Compound; Symmetry; System; Theory; Remark; Result; expt.
Mo₃S₃Se₂Te; P3m1, no. 156; +1.6% strain along [11̄00], no Poisson relaxation; BEEF-vdW; without LO-TO splitting; ω_max(Γ) 429 cm^-1; -
aluminium sulfide (Al₂S₃); R3̄c, no. 167; P = 4 GPa; DFT-PBEsol; -; calculated VBM–CBM gap 2.4 eV; Al2S3 (α, P61) at ambient pressure: band gap 4.1 eV (300 K)
Cs₂F₄Sr; I4/mmm, no. 139; -; PBEsol+D3(BJ); -; softest optical mode frequency at q = 0 (negative if unstable) -43.63 cm^-1; -
4H-Ag; P63/mmc; +2% biaxial strain in the (0001) plane; MN12-SX; -; "mean density of states in a window of roughly ±0.2 eV centred on EF 0.242 states/eV per atom; ⟨vF⟩ 15.52 10⁵ m/s"; -
CuK₄RbSb₂; R3̄m, no. 166; -; DFT-r2SCAN; -; reciprocal of the direction-averaged inverse hole effective mass 0.939 mₑ; -
AuPdTi₆; Pm3̄, no. 200; -; EAM (force field); -; softest optical mode frequency at q = 0 (negative if unstable) 66.49 cm^-1; -
Zr2RuZn2; I4/mmm; -; DFT-PBEsol; -; bulk modulus 127 GPa; -
Al₂LaPt₂; P4/mmm, no. 123; -; DFT-PBEsol; without LO-TO splitting; ω_max(Γ) 360 cm^-1; -